Q: What does optPBE-vdW give for RhNiSi₃Ge (Cm)?
A: The computed band gap Eg is 0.00 eV.

Q: What does LDA give for Sn₂H₆Cl₅SeTa (Cmc2₁)?
A: The computed band gap Eg is 2.29 eV.

Task: estimate the HSE12s result for thallium lithium manganese hydride (Tl₂LiMnH₆) (P-3m1) (2 GPa) (remark: doubtful).
Answer: computed band gap Eg 1.03 eV

Task: estimate the HSE06+D3 result for C11H7N (P21) (at 3 GPa).
Answer: computed band gap Eg 3.20 eV

Task: estimate the HSE06 result for Mg₅ZnSSe₅ (R3).
Answer: computed band gap Eg 3.52 eV

Q: What does HSEsol give for cesium potassium copper carbide (CsKCu₂C₄) (P4/mmm) (+0.5% (001) biaxial strain)?
A: The computed band gap Eg is 3.02 eV.

Task: estimate the HISS result for MgPd5Ga2 (I4/mmm).
Answer: computed band gap Eg 0.00 eV

Q: What does HSE06 give for rocksaline MgWN₂?
A: The computed band gap Eg is 1.63 eV.